We ran r²SCAN on a Zn atom (bonded to 5 O; 3.47 Å from the defect) at interstitial H (charge -1; as H on metal; nearest metals Zn at 1.8 Å, In at 1.9 Å, Zn at 2.5 Å, Ga at 2.8 Å and In at 3.1 Å) in amorphous InGaZnO4 of low density (5.53 g/cm³) (remark: not checked against measurements; a learned potential made the glass; usually not the lowest form at this charge; without the cell's charged background, about 0.2 eV higher per unit of positive charge; with the core hole its sign may differ) and found that its initial-state zinc 1s core-electron binding energy minus its mean value in the film without defects is -0.12 eV and its initial-state Zn 1s core-level shift (CLS) from the same atom's binding energy in the pristine structure is -0.07 eV.